Ni6 Sc2 Si1 in C2/m by GGA-PBEsol → cell volume per atom 12.7 A^3/atom
Te4 Zr5 in I4/m, zirconium-site calcium (Ca_Zr) (12-fold site), 1 of 15 replaced by r2SCAN+D3(BJ)-ATM+SOC → electronic DOS in a window of about ±0.4 eV centered on the Fermi energy 0.665 states/eV per atom
W2N3, S substituting for N (3-fold site) in a sheet, 1 in 21 by r²SCAN → cell parameter a 2.901 Å, thickness between the outermost atoms 5.721 Å, avg. dopant–NN distance (3 neighbors) 2.414 Å, relative variation of the area per atom 0.442 %
Ag2 Cr2 Mn1 S6(010) surface in C2/m, 10.2 Å slab by HISS (remark: doubtful: it includes the strain energy of another functional's geometry) → E_surf 0.69 J m-2
Hf1 S4 Sn1 in Imma, hafnium-site bismuth (Bi_Hf), 1 of 4 replaced by optB88-vdW (remark: doubtful: it includes the strain energy of another functional's geometry) → substitution energy E_sub 4.93 eV
Ge1 Sn1 Sr1 in P3m1, tin-site bismuth (Bi_Sn), 1 of 9 replaced by rev-vdW-DF2 → calculated ε(lowest unoccupied) − ε(highest occupied) 0.000 eV
Ba1 Cr1 S2 in P4/nmm by HSE (remark: doubtful) → calculated bandgap energy 0.71 eV
Cu2 La1 Lu1 O2 Se2 in P4mm, neutral antisite copper on the lutetium sublattice (Cu_Lu), 32-atom simulation cell by GGA-PBEsol (remark: doubtful: the moment doesn't fit the electron count, so bands are partly filled on this k-mesh) → M_tot per cell 0.945 μB, largest local magnetic moment (spin contribution) 0.531 μB
La2SeSTe4 in Amm2, sheet, 1 layer by r²SCAN (remark: doubtful: it includes the strain energy of another functional's geometry) → heat of formation -1.43 eV per atom
Co3 Ir3 Ru1 in P63/m, neutral iridium monovacancy (V_Ir), 28-atom simulation cell by r²SCAN (remark: doubtful) → M_tot per cell 28.63 μB
In1 Ti3(111) surface in Pm-3m, 7.1 Å slab by HSE → electronic DOS in a window of about ±0.2 eV centered on the Fermi energy 1.181 states/eV per atom
Cd1 Ga2 O6 Sn1(001) surface in C2/c, 5.5 Å slab by MACE-MPA-0 (machine-learned potential) → E_surf 0.66 J m-2